Computed values

With r2SCAN, we obtain for In₅Ir₂Ca (Immm, No. 71) a real permittivity ε′ at 633 nm of -1.7 and an absorptive part ε2 of the complex permittivity for 633 nm light of 20.

With r2SCAN, we obtain for Mg3RhIn (Cmcm) an interband part of Im ε(ω) at a photon energy of 3 eV of 16 and an interband part of Im ε(ω) at a photon energy of 5 eV of 4.5.

With r²SCAN+rVV10, we obtain for CeCs₂Cl₆ (P3̄m1, No. 164) an elastic constant C11 of 32.5 GPa, an elastic constant C12 of 12.3 GPa, an elastic constant C13 of 10.6 GPa, an elastic constant C33 of 29.0 GPa, an elastic constant C44 of 8.4 GPa and an elastic constant C14 of 0.0 GPa.

Calculations on TmPtAs (P63/mmc) with r2SCAN yield a ⟨ε2^inter⟩ (800–2500 nm) of 23.